Computed values

crystal	system	theory	result
gaseous SiF4(NCMe)	NCMe: acetonitrile	PBE0-D3(BJ)	dipole moment 5.39 D; HOMO energy -9.88 eV; computed HOMO-LUMO gap 9.37 eV; zero-point energy 154.3 kJ/mol; standard entropy at 298 K 422 J/(mol K); harmonic wavenumber of the strongest infrared band 1031 cm-1
gaseous Cu(CO)	name: carbonylcopper	ωB97M-V without VV10//ωB97X-D3(BJ)	dipole moment 1.27 D
gaseous Sn(tBu)Cl3	from the crystal with space group P21/m, 2 formula units per primitive cell	rev-vdW-DF2	dipole moment 4.70 D; lowest harmonic wavenumber 23 cm-1; mean Sn-Cl bond length 2.351 Å; mean Sn-C bond length 2.206 Å
gaseous MoCp(CO)(NO)	-	ωB97X-V	dipole moment 4.11 D
single gas-phase pair of neutral N and Bi atoms	lowest electronic state found, positive if the Bi end is positive	scalar-relativistic r2SCAN	dipole moment (1.1 Å apart) -1.28 D; dipole moment (1.2 Å apart) 0.20 D; dipole moment (1.3 Å apart) 1.31 D; dipole moment (1.4 Å apart) 2.12 D; dipole moment (1.5 Å apart) 2.72 D; dipole moment (1.6 Å apart) 3.16 D
single gas-phase pair of neutral Ar and In atoms	lowest electronic state found, positive if the In end is positive	scalar-relativistic r2SCAN	dipole moment (2 Å apart) -3.88 D; dipole moment (2.2 Å apart) -3.14 D; dipole moment (2.4 Å apart) -2.44 D; dipole moment (2.6 Å apart) -1.83 D; dipole moment (2.8 Å apart) -1.34 D; dipole moment (3 Å apart) -0.96 D
gaseous Si(SH)2	name: bis(sulfanyl)silicon	ωB97M-V without VV10//ωB97X-D3(BJ)	dipole moment 1.29 D
gaseous MoO(NH2NH)(OH)I2	-	ωB97X-D3(BJ)	dipole moment 5.35 D
gaseous HfCl2Br	name: bromodichlorohafnium	ωB97M-V without VV10//ωB97X-D3(BJ)	dipole moment 0.08 D
gaseous TaCl4(hmds)	hmds: bis(trimethylsilyl)amido	PBE0-D3(BJ)	dipole moment 4.93 D; HOMO energy -8.00 eV; computed HOMO-LUMO gap 5.04 eV; zero-point energy 619.3 kJ/mol; standard entropy at 298 K 667 J/(mol K); harmonic wavenumber of the strongest infrared band 916 cm-1
gaseous [Sc(OEt)3]2	-	PBE0-D3(BJ)	dipole moment 0.01 D; HOMO energy -7.08 eV; computed HOMO-LUMO gap 6.43 eV; zero-point energy 1105.8 kJ/mol; standard entropy at 298 K 832 J/(mol K); harmonic wavenumber of the strongest infrared band 1211 cm-1
gaseous RhCp(C4H6)	C4H6: butadiene	PBE0-D3(BJ)	dipole moment 0.81 D; HOMO energy -5.64 eV; computed HOMO-LUMO gap 5.32 eV; zero-point energy 454.5 kJ/mol; standard entropy at 298 K 388 J/(mol K); harmonic wavenumber of the strongest infrared band 814 cm-1
gaseous PCl2(OtBu)	-	PBE0-D3(BJ)	dipole moment 3.06 D; HOMO energy -7.63 eV; computed HOMO-LUMO gap 6.93 eV; zero-point energy 342.1 kJ/mol; standard entropy at 298 K 422 J/(mol K); harmonic wavenumber of the strongest infrared band 1039 cm-1
gaseous SiMe3(hfac)	hfac: hexafluoroacetylacetonato	PBE0-D3(BJ)	dipole moment 2.51 D; HOMO energy -8.15 eV; computed HOMO-LUMO gap 5.50 eV; zero-point energy 468.5 kJ/mol; standard entropy at 298 K 601 J/(mol K); harmonic wavenumber of the strongest infrared band 1239 cm-1
single gas-phase pair of neutral C and Rb atoms	lowest electronic state found, positive if the Rb end is positive	scalar-relativistic r2SCAN	dipole moment (0.4 Å apart) -0.66 D; dipole moment (0.45 Å apart) -1.13 D; dipole moment (0.5 Å apart) -1.53 D; dipole moment (0.6 Å apart) -2.11 D; dipole moment (0.7 Å apart) 0.74 D; dipole moment (0.8 Å apart) 1.58 D
gaseous In(OAc)3	-	PBE0-D3(BJ)	dipole moment 0.15 D; HOMO energy -8.39 eV; computed HOMO-LUMO gap 7.66 eV; zero-point energy 405.4 kJ/mol; standard entropy at 298 K 553 J/(mol K); harmonic wavenumber of the strongest infrared band 1519 cm-1